With rev-vdW-DF2//r2SCAN+rVV10, we obtain for the etch step (*CH2)2(*O)SiF + HF(g) + NH3(g) → (*CH2)2SiF2 + *OH + NH3(g) (HF breaking the Si-O back bond, with NH3 as the proton's relay; CH2 in place of two of the site's O neighbours) on hydroxylated α-cristobalite SiO$_2$(101) (4.9 OH/nm², single silanols) (1.63 nm² cell) (remark: r2SCAN+rVV10 missed its lab check on barriers) an activation energy from the adsorbed state of 1.66 eV, a barrier height relative to the separated reactants of 0.18 eV and a reverse barrier height measured from the adsorbed product state of 0.61 eV.